At the r2SCAN+rVV10 level, LiAl2AsS2 (I-4m2, tetragonal) shows a shear modulus of 30 GPa and an elastic modulus of 77 GPa.
According to r²SCAN, LiCuSi2B12 (Pc, monoclinic) has a shear modulus of 135 GPa and an elastic modulus of 325 GPa.
According to r2SCAN+rVV10, RbZr4N5 (R-3m, rhombohedral) has a shear modulus of 100 GPa and an elastic modulus of 252 GPa.
According to r²SCAN, RuRhZn6 (Fm-3m, cubic) has a shear modulus of 59 GPa and an elastic modulus of 158 GPa.